Computed values

crystal  case  method  remark  result
La₂Sn₅ deposited on Si(100)  -  r²SCAN with HSE06 band edges  this method failed its lab check  n-type Schottky barrier 0.27 eV; p-type Schottky barrier 0.85 eV
1L antimonene supported on As(011̄2)  -  r²SCAN+rVV10 with HSE06 band edges  this method failed a lab check: a barrier's change between two contacts, against spectra  n-type Schottky barrier 0.792 eV; p-type Schottky barrier 0.677 eV
tetragonal TaP(101)/chalcopyrite ZnSnSb₂(110)  -  r²SCAN+rVV10 with HSE06 band edges  this method failed a lab check: a barrier's change between two metals on one substrate  n-type Schottky barrier 0.23 eV; p-type Schottky barrier 0.13 eV
V₃Sb deposited on InAlP₂(001)  -  r²SCAN with HSE06 band edges  this method failed its lab check  n-type Schottky barrier 0.98 eV; p-type Schottky barrier 1.25 eV
HfGe₂ deposited on Ga₂AsSb(001)  -  r²SCAN with HSE06 band edges  this method failed a lab check: a barrier's change between two contacts on one III–V crystal; this method failed a lab check: a barrier's change between two nitrides or other such compounds on Si or Ge  n-type Schottky barrier 0.24 eV; p-type Schottky barrier 0.17 eV
Li(110) on Si2N2O(110) (sinoite structure)  -  r²SCAN+rVV10 with HSE06 band edges  -  n-type Schottky barrier 3.29 eV
Pmmn RuB2(100) on C2/m CuNbO3(021)  -  r²SCAN+rVV10 with HSE06 band edges  this method failed a lab check: a barrier's change between two metals on one substrate  n-type Schottky barrier 0.61 eV; p-type Schottky barrier 1.63 eV
YSi deposited on Si(111), with segregated Sb  -  r²SCAN with HSE06 band edges  this method failed its lab check  n-type Schottky barrier 0.34 eV; p-type Schottky barrier 0.78 eV
B2 ErMg(100)/cubic PtP₂(100)  -  r²SCAN+rVV10 with HSE06 band edges  this method failed a lab check: a barrier's change between two metals on one substrate; 4f levels left out  n-type Schottky barrier 1.05 eV; p-type Schottky barrier 0.71 eV
anti-ThCr2Si2-type Gd₂BiO₂(001)/mullite-type Bi₂Al₄O₉(001)  -  r²SCAN+rVV10 with HSE06 band edges  this method failed a lab check: a barrier's change between two metals on one substrate; 4f levels left out  n-type Schottky barrier 0.67 eV; p-type Schottky barrier 3.19 eV
VNi₂ deposited on AlN(101̄0)  -  r²SCAN with HSE06 band edges  this method failed its lab check  n-type Schottky barrier 2.89 eV; p-type Schottky barrier 2.72 eV
1L SnO supported on Fe(100)  -  r²SCAN+rVV10 with HSE06 band edges  the sheet didn't stay whole; this method failed a lab check: a barrier's change between two contacts, against spectra  n-type Schottky barrier 2.189 eV; p-type Schottky barrier 1.799 eV
hexagonal NdGa₂(0001)/rhombohedral Al₂O₃(0001)  -  r²SCAN+rVV10 with HSE06 band edges  this method failed a lab check: a barrier's change between two metals on one substrate; 4f levels left out  n-type Schottky barrier 2.60 eV; p-type Schottky barrier 5.59 eV
tetragonal Hf₅Te₄(100)/orthorhombic Ta₃N₅(001)  -  r²SCAN+rVV10 with HSE06 band edges  this method failed a lab check: a barrier's change between two metals on one substrate  n-type Schottky barrier 0.40 eV; p-type Schottky barrier 1.83 eV
O as an interstitial at the interface of NiSi(001) on Si(001)  1.12×10¹⁴ per cm²  HSE  another sort of site lies lower; an idealized interface; the same calculation in r2SCAN failed its lab check  n-type Schottky barrier height 0.90 eV; hole Schottky barrier height 0.25 eV
orthorhombic NiSi(001)/rhombohedral Ga₂O₃(011̄2)  -  r²SCAN+rVV10 with HSE06 band edges  this method failed a lab check: a barrier's change between two metals on one substrate  n-type Schottky barrier 0.90 eV; p-type Schottky barrier 3.74 eV
1L arsenene supported on NiSi₂(110)  -  r²SCAN+rVV10 with HSE06 band edges  this method failed a lab check: a barrier's change between two contacts, against spectra  n-type Schottky barrier 0.675 eV; p-type Schottky barrier 1.43 eV
NiSi₂ deposited on Si(110), with segregated Mo  -  r²SCAN with HSE06 band edges  this method failed its lab check  n-type Schottky barrier 0.31 eV; p-type Schottky barrier 0.81 eV
Fm-3m TiC(100) on P-1 In4Sn3O12(01-1)  -  r²SCAN+rVV10 with HSE06 band edges  this method failed a lab check: a barrier's change between two metals on one substrate  n-type Schottky barrier -0.42 eV; p-type Schottky barrier 3.20 eV
CuZn deposited on GaN(0001̄)  -  r²SCAN with HSE06 band edges  this method failed its lab check  n-type Schottky barrier 1.74 eV; p-type Schottky barrier 1.41 eV
LaH2 on CdTe(110)  -  r²SCAN with HSE06 band edges  this method failed its lab check  n-type Schottky barrier 0.05 eV; p-type Schottky barrier 1.20 eV
Sc(0001)/LaScO₃(100) interface  -  r²SCAN+rVV10 with HSE06 band edges  -  n-type Schottky barrier 1.08 eV
Zr₂Si deposited on ZnS(110)  -  r²SCAN with HSE06 band edges  this method failed its lab check  n-type Schottky barrier 0.98 eV; p-type Schottky barrier 2.38 eV
fcc Pt(100)/monoclinic MgMoO₄(110)  -  r²SCAN+rVV10 with HSE06 band edges  this method failed a lab check: a barrier's change between two metals on one substrate  n-type Schottky barrier 1.65 eV; p-type Schottky barrier 3.46 eV